Calculated properties

the Au-In compound Au3In2 (space group P-3m1) was studied in TPSS, where its density of states within about 0.2 eV of the Fermi energy equals 0.274 states/eV per atom.